Calculated properties

## InAs [F-43m, #216], under a constant hydrostatic pressure of 8 GPa, in tension along [100], other stresses relaxed, stress and strain counted from the hydrostatic state
r2SCAN results
remark: past the first instability in r2SCAN
deformation enthalpy at 32.5% elongation: 472.5 meV per atom

## HfO2 [P21/c, #14], brittle cleavage on a (-111) plane containing an interstitial hydrogen layer, baddeleyite structure, axes a < b < c, β = 100°, 4.57 H per nm² or 2 per primitive cell of the plane, neutral cell, cut between atomic planes 0.67 Å apart, with O outermost on both sides
PBEsol on rescaled r2SCAN geometries results
remark: not checked against measurements
change in the work of rigid separation from the pure host value, per hydrogen atom: -0.40 eV
peak cohesive stress in unrelaxed cleavage, approximated by the stress at r2SCAN's peak-stress opening: 24.6 GPa
peak traction change Δσ_max/σ_max,0 relative to the pure crystal (estimated at the r²SCAN peak opening): -10.3 %

## bare (010) surface of NiSi (space group Pnma, b < a and b < c), surface Ni atom (bonded to 4 Si, and to 2 C of the adsorbate; 0.1 Å above the adsorbate-free surface's top heavy atom) beside intact adsorbed CoCp2, coverage 0.89 per nm²
r2SCAN ΔSCF on r2SCAN+rVV10 geometries results
remark: its lab check passed, but had no case like this; the thin slab distorts; the surface is metastable, as it has a lower form; partly dissociated, with a bond stretched by over 18%; a bond of the surface opens
Ni 2p3/2 binding energy shift relative to the substrate peak: -0.77 eV
Ni 2p3/2 initial-state shift vs. the substrate line: -0.74 eV
relaxation contribution to the Ni 2p3/2 chemical shift with respect to the substrate peak: -0.03 eV

## α-MoTe2, B replacing Mo (BMo), in the growth that favours it most, with chemical potentials relative to the elements of -0.23 eV for B and -0.92 eV for Mo
r2SCAN+rVV10 with HSE06 band edges results
remark: a lower state may be missing; not checked against measurements
formation energy in the -2 charge state with the Fermi level at the valence band maximum: 4.91 eV
formation energy in the -3 charge state with the Fermi level at the valence band maximum: 6.23 eV

## reaction Al(C2H5)3Br* → Al(C2H5)3* + Br* on Al-terminated D023-ZrAl3(110)
rev-vdW-DF2 results
TS Al···Br distance (bond cleavage): 3.79 Å
modulus of the imaginary harmonic frequency of the transition structure on a rigid slab: 28 cm-1
Q_ads^TS (Bader, net): -0.89 e
ZPE(TS) − ZPE(reactant state): 0.00 eV

## thermal ALD of RuAl on Al-terminated RuAl(100) from RuCp2, then Al(CH3)3, doses: 10 Pa for 2 s then 100 Pa for 10 s, with 5 s purges
a mean-field microkinetic model on rev-vdW-DF2 (worse than guessing on published processes) results
remark: this model missed its lab check; the model has no sink for the precursor's carbon, so any that stays limits growth; no growth of RuAl, with solid C favoured; that may be false, as this functional puts deposition too far uphill
net Ru GPC at 300 °C: 0.0090 atoms/nm²

## OH-terminated α-cristobalite SiO2(101) with 4.9 single Si-OH groups per nm², band of the bend of OH bonded to Hf and Si (mixed with the Si-O stretch of OH bonded to Si; bend of OH bonded to Si; 2 modes per cell) at the reacting site before the step Hf-O-H* + SiH3(NiPr2) → Hf-O-SiH3* + HNiPr2 (earlier: HfCl4 binds at O-H and loses Cl as HCl, then H2O replaces the grafted group's Cl with OH, releasing HCl (three times)), 1.6 nm² cell
PBEsol results
remark: not checked against measurements; rough, from few k-points
IR intensity per cell summed over both in-plane directions: 430 km/mol

## first intermediate in the cleavage of the Si–O bond of the SiO2 cluster model SiF3-OSi(OH)3 by OH⁻ in water, 2 further explicit waters, etchant at 1 mol/L, associative path; at this point: adduct
ωB97M-V/SMD//B3LYP-D4 results
Wiberg bond index of the Si–O bond to the leaving group: 0.68
q_IAO(central Si): 2.00 e
leaving O atom charge (IAO): -1.03 e

## CH3CHI adsorbed on the Ru(0001) surface precovered with 4.9 × 10^14 I atoms/cm², 1.02 nm² cell
rev-vdW-DF2 results
sum of net atomic Bader charges over the adsorbate: -0.21 e
ΔΦ_ads: -0.06 eV
highest harmonic vibrational frequency of the adsorbate: 2998 cm-1

## bare TiN(100), ordered monolayer of the phosphonic acid C11H25O4P (R-PO(OH)2 → RPO3H* + ½ H2, R = 11-hydroxyundecyl), 3.74 molecules per nm², 1 per cell
optB88-vdW on rev-vdW-DF2 geometries results
remark: this kind of calculation missed its lab check; such changes were mostly too negative; noisy by about 0.05 eV
ΔWF upon coating: 1.09 eV

## clean AlN(10-10) slab, Si atom (in H7NSi3; bonded to 2 H and N, and to N of the surface; one of 2 alike) of reacted trisilylamine (split into H7NSi3 (on N) and 2 × H (on Al)), coverage 1.08 per nm²
r2SCAN ΔSCF on r2SCAN+rVV10 geometries results
remark: its lab check passed, but had no case like this; other products may be lower
Si 2p3/2 BE (vs. E_vac of the adsorbate-free surface, one-point calibration to experiment): 106.58 eV

## unsupported (100) thin film of I41/amd anatase TiO2 with a thickness of 8 metal-atom layers, 2×1 cell, with 4 NH3 taken up on each face per 72 Å² cell
r2SCAN+rVV10 results
remark: not checked against measurements; sensitive to the arrangement of H; the k-mesh can miss a band edge
mean ionization potential (IP) of the top and bottom surfaces: 4.89 eV
electron affinity E_vac − EC (avg. of both sides): 2.17 eV
computed band gap (counting any surface states): 2.7 eV